Q: What does harmonic transition-state theory on RPBE//rev-vdW-DF2 give for BH3* → BH2* + H* on Rh(211) already carrying 5.6 × 10¹⁴ Cl adatoms/cm² (supercell area of 1.07 nm²) (remark: any barrier to entering the layer is left out)?
A: The log10 of the reactive sticking coefficient at 300 °C, neglecting site blocking by the layer is 0.0.

Task: estimate the r2SCAN+rVV10 result for an N atom (in C7H12HfNO; bonded to 2 C and Hf; accepting an H bond from O) of the adsorbed product of the step O-Hf(C5H5)(NMe2)2* + H2O → O-Hf(C5H5)(NMe2)(OH)* + HNMe2 (earlier: HfCp(NMe2)3 binds at O-H and loses NMe2 as HNMe2) on hydroxylated (001) surface of monoclinic ZrO2 with 7.5 bridging OH groups per nm² (at a coverage of 0.93/nm²) (remark: the product may have lower forms).
Answer: length of the N–C bond 1.45 Å, length of the N–Hf bond 2.20 Å, H···A hydrogen-bond length (accepted from O) 1.71 Å and perpendicular height above the outermost heavy atom of the adsorbate-free substrate 1.8 Å

Task: estimate the r2SCAN+rVV10 result for the reaction O-H* + O-Pd(acac)* → (O)2Pd* + Hacac (later ligand exchange; following O-H* + Pd(acac)2 → O-Pd(acac)* + Hacac; the grafted Pd is bonded to one O and one OH of the surface) on a-SiO2 slab with a surface OH concentration of 4.1 per nm² (cell area 1.45 nm²) (remark: one patch of a glass that a learned potential made).
Answer: change in the supercell dipole moment along the outward surface normal from the pre-reaction surface to the TS 0.14 e Å

Task: estimate the rev-vdW-DF2 result for the fragmentation of surface-bound RhCl(CO)2 into surface-bound RhCl(CO) and CO on RhAl(110) with Al/Rh termination and a pre-existing Rh adlayer of 15.8 atoms nm⁻² (supercell area of 1.01 nm²) (remark: this method missed its lab check on clean surfaces' barriers; the surface itself rearranges; the clean surface's value is doubtful).
Answer: transition-state destabilization relative to the clean surface, both energies referenced to the gas (positive = less stable) -0.65 eV

Q: What does RPBE//r2SCAN+rVV10 give for the reaction AsH2C(CH3)3(g) + CH3* → AsHC(CH3)3* + CH4(g) (exchange with a surface group; the molecule's H atom bonds to the surface group's C atom, and the rest of the molecule stays on the surface) at a surface Ga atom on (110)-oriented GaP surface, otherwise free of adsorbates (an adjacent phosphorus terminated by hydrogen, lateral cell area 1.25 nm²) (remark: not checked against measurements)?
A: The forward barrier from the adsorbed state is 1.74 eV, the energy of the transition state with respect to the infinitely separated reactants is 1.64 eV and the E_a,rev (from adsorbed products) is 1.76 eV.

Task: estimate the LAK on r2SCAN geometries result for an O atom (bonded to 2 In and 1 Ga; to 3 In and 1 Ga without the defect; 3.80 Å from the defect) at interstitial H (charge +1; as a hydroxyl; nearest metals In at 2.5 Å, In at 2.5 Å, In at 2.6 Å, In at 3.1 Å and Ga at 3.3 Å) in amorphous phase of In-Ga-Zn-O with 3:2:1 cation stoichiometry (remark: such values missed their lab check; a learned potential made the glass).
Answer: C_Q(¹⁷O) 2.54 MHz

Q: What does r2SCAN ΔSCF on r2SCAN+rVV10 geometries give for a surface Pt atom (bonded to 9 Pt, and to O of the adsorbate; level with the adsorbate-free surface's top heavy atom; one of 2 alike) beside the adsorbed product of the step H2O → OH* + H* (H2O dissociates at a bond to H) on clean Pt(111) (at a coverage of 0.94/nm²) (remark: the program warned about the relaxation's electronic state; the product may have lower forms)?
A: The Pt 4f7/2 core-level binding energy (CLBE, Fermi-level reference, aligned to one measured peak) is 71.12 eV, the Pt 4f7/2 binding energy shift relative to the substrate peak is 0.06 eV, the Pt 4f7/2 core-level shift excluding final-state screening, relative to the same line of the substrate is -0.03 eV and the core-hole screening contribution to the Pt 4f7/2 BE shift relative to the substrate signal is 0.09 eV.

Q: What does a mean-field microkinetic model on optB88-vdW//rev-vdW-DF2 (worse than guessing on published processes) give for two-step Ir-on-Ir(211) thermal ALD (first Ir(MeCp)(1,3-cyclohexadiene), then H2) (doses: 10 Pa for 2 s then 100 Pa for 10 s, with 5 s purges, chd: 1,3-cyclohexadiene) (remark: this model missed its lab check; every site acts as a step edge in the model; the precursor already loosens a ligand as it lands; the model has no sink for the precursor's carbon, so any that stays limits growth; self-limited growth, with solid C favoured; growth that counts as self-limited may still rise with the dose)?
A: The net areal density of Ir atoms added per cycle at 300 °C is 23 atoms/nm².

Q: What does rev-vdW-DF2 give for the band of the rock of SiH2 bonded to Cl and Si (mixed with the motion of the slab's own bonds; one mode per cell) at the reacting site after the step SiH2Cl2(g) → SiH2Cl* + Cl* (at two neighbouring top atoms (bare Si and bare Si)) on otherwise H-covered Si(111) (1.2 nm² cell) (remark: not checked against measurements; the product may have lower forms)?
A: The per-cell infrared absorption intensity for light polarized normal to the surface is 0.4 km/mol.

Task: estimate the transition-state theory on RPBE with r2SCAN+rVV10's prefactor result for an isolated Cr adatom at a close-packed step edge of Cu(100) (remark: the same calculation in r2SCAN+rVV10 missed its lab check on barriers).
Answer: interlayer mass-transport rate per path, hopping mechanism, downward, at 25 °C 53 s⁻¹, interlayer mass-transport rate per path, hopping mechanism, downward, at 100 °C 8100 s⁻¹, interlayer mass-transport rate per path, hopping mechanism, downward, at 250 °C 2.5e+06 s⁻¹ and interlayer mass-transport rate per path, hopping mechanism, downward, at 400 °C 5.9e+07 s⁻¹

Task: estimate the r2SCAN with semicore states result for an O atom (bonded to 1 In and 2 Ga at 1.84 to 2.21 Å) in amorphous In-Ga-O with In:Ga = 1:2 (quenched, defect-free, sample ID 5) (remark: such values missed their lab check; a learned potential made the glass).
Answer: C_Q(¹⁷O) 6.15 MHz

Task: estimate the ωB97M-V/SMD//B3LYP-D4 result for the reaction SiF3-OAl(OH)2(H2O) + HF (aqueous Si–O cleavage, Al silicate cluster model) (3 extra explicit H2O, [etchant] = 1 M, associative pathway) (remark: this method missed its lab check; the metal has fewer neighbors than in many solids, so may react far more easily than its film; the metal may hold too few waters; forms with a further bridge, which can be much lower, were left out).
Answer: effective activation Gibbs energy at 25 °C (maximum rise above the lowest preceding minimum, reactants included) 39.0 kJ/mol and lg(k/s⁻¹) per bond from Eyring theory at 25 °C and c(etchant) = 1 mol/L 6.0

Q: What does r2SCAN+rVV10 on rev-vdW-DF2 geometries give for an ordered monolayer of the alkyne C20H38 (Ge-H* + R-C≡CH → Ge-CH=CHR*, R = octadecyl) on (111)-oriented germanium passivated with one hydrogen atom on each topmost atom (areal density 4.81 nm⁻², 2-molecule supercell) (remark: this kind of calculation missed its lab check; such changes were mostly too negative)?
A: The work function change upon coating (vacuum level shift, no band bending) is -1.11 eV.

Task: estimate the ωB97M-V with measured sublimation enthalpies and rev-vdW-DF2's formation energy of the solid result for the reaction Ti(N(CH3)2)3Cp(g) + 2 SiH3CH3(g) → TiSi2(s) + 3 CH3NCH2(g) + 7/3 CH3CCH(g) + 16/3 H2(g) (remark: this method missed its lab check).
Answer: 298 K reaction enthalpy 7.29 eV

Task: estimate the transition-state theory with Eckart tunneling on CCSD(T)//ωB97X-D3(BJ) result for the oxidative addition CuI(g) + CH3OH(g) → CuH(CH3O)I(g) (remark: the same calculation in ωB97M-V missed its lab check on rates; a large T1 diagnostic; needs a change of spin, so may be far slower; may be far slower at low pressure; a path in another spin may be far faster; its basis overbinds saddles with such heavy atoms, so the barrier is probably too low).
Answer: triplet-channel log₁₀[k_∞(100 °C)/(cm³ molecule⁻¹ s⁻¹)] -52.0, triplet-channel log₁₀[k_∞(200 °C)/(cm³ molecule⁻¹ s⁻¹)] -43.7, triplet-channel log₁₀[k_∞(300 °C)/(cm³ molecule⁻¹ s⁻¹)] -38.2 and triplet-channel log₁₀[k_∞(400 °C)/(cm³ molecule⁻¹ s⁻¹)] -34.3

Q: What does TASK give for oxygen vacancy (V_O) close to the interface between amorphous La2O3 and amorphous HfO2 (distance to interface 2 = 4.1 Å, in a-HfO2, Hf coordination number 3) (remark: one site in one model; a metastable level in HSE06; the same calculation in HSE06 missed its lab check)?
A: The thermodynamic transition level ε(-1/-2) relative to the valence band maximum of amorphous La2O3 is 3.75 eV.

Q: What does r2SCAN+rVV10 give for the etch step (*N)2(*NH)SiF + HF(g) + H2O(g) → (*N)(*NH)SiF2 + *NH + H2O(g) (HF breaking the Si-N back bond (to *N), with H2O as the proton's relay) on a-Si3N4 surface at coverages of 4.3 nm⁻² for NH2 and 4.3 nm⁻² for NH (reacting Si: initial d(Si-F) = 1.61 Å, d(Si-N) = 1.70, 1.78, 1.82 Å, 1.78 Å bond broken, 1.16 nm² supercell) (remark: not checked against measurements; one patch of a glass that a learned potential made; one site of one small amorphous model; the surface is metastable, as it has a lower form)?
A: The coadsorption energy E_coads of both reactant molecules (negative = bound) is -1.66 eV.

Q: What does r2SCAN+rVV10 give for a ZrSSe (S-Zr-Se from the bottom) on ZrS2 bilayer sliding from AbC AbC to AbC BcA stacking (atomic planes listed from the bottom, A/B/C for anions, layers strained to share one in-plane unit cell) (remark: not checked against measurements)?
A: The lattice constant a is 3.704 Å, the biaxial strain ε applied to the ZrS2 layer is 0.74 %, the ε_biax of the ZrSSe (S-Zr-Se from the bottom) layer is -0.78 %, the absolute vacuum-level offset across a lone ZrSSe layer on this lattice is 0.057 V, the change in the electrostatic potential discontinuity, top-side minus bottom-side vacuum is -6.3 mV and the 2D ferroelectric polarization (half the magnitude of the out-of-plane dipole change per area on switching) is 0.028 pC/m.

Task: estimate the PBEsol result for the F adatom on the (110) surface of W (wolfram) [#229] (step-site F bonded to 2 edge W, non-reconstructed (5 4 -1) slab, steps ∥ [1-11], 11.6 Å terraces, 8.2 Å of step per adsorbate) (remark: converged only to about 0.04 eV).
Answer: ΔΦ relative to the clean surface 0.11 eV

Q: What does DD-PBE0 on HSE06 geometries give for the point defect Mn_i in zincblende SiGe (an ordered alloy, charge 0, spin 3/2, about C3v symmetry, nucleus: Ge with 4 Si at 2.38 to 2.40 Å, 4.9 Å from the atom with the most spin) (remark: the ground state is unsure)?
A: The N↑ − N↓ in the atom's Voronoi cell is 0.017 electrons.

Task: estimate the RPBE//rev-vdW-DF2 result for SiHOCH(CH3)2 adsorbed on Ti5Si3(0001) exposing both Si and Ti atoms (remark: the same calculation in rev-vdW-DF2 missed its lab check; the program warned about an electronic state).
Answer: formation energy w.r.t. CH4(g) + H2O(g) + SiH4(g) + H2(g) 1.10 eV

Task: estimate the r²SCAN result for B_N-H_i in h-boron nitride [#194] (expt. lattice, Q = +1) (remark: such values missed their lab check, which had only other elements).
Answer: initial-state B 1s core-level shift ΔE_B with respect to the perfect crystal for the atom at 3.4 Å from the defect centre 1.08 eV and initial-state B 1s core-level binding-energy shift relative to the perfect crystal, averaged over 2 atoms 3.7 Å from the defect center 1.10 eV

Task: estimate the r2SCAN molecular dynamics result for the recoil ejection of HfCl from the surface of reconstructed clean m-HfO2(001) surface, subsequently with O exchanged for 2 Cl (2.8 per nm²) (12.06 eV recoil of HfCl as a whole along the outward surface normal, 3 Hf-O and 1 Hf-Cl bonds to the surface, Hf 2.27 Å below the highest atom, 1.06 nm² cell, 0 K, single trajectory, departing fragment = kicked atoms plus any ligands still attached, minus any atoms that broke away) (remark: may be off, as the trajectory didn't conserve energy well).
Answer: inward force on the departing fragment at 16.26 fs 5.47 eV/Å, inward force on the departing fragment at 33.76 fs 7.19 eV/Å, inward force on the departing fragment at 57.76 fs 5.41 eV/Å, inward force on the departing fragment at 88.69 fs 3.53 eV/Å, inward force on the departing fragment at 136.01 fs -1.48 eV/Å and inward force on the departing fragment at 178.01 fs 2.39 eV/Å

Task: estimate the PBEsol result for Cu substituting for Mo at the (103)[010] symmetric tilt grain boundary in C11b MoSi2 (one solute atom per 0.99 nm²) (remark: not checked against measurements).
Answer: minimum segregation energy over all sites, relative to a substitutional site in bulk MoSi2 (negative if bound) -0.61 eV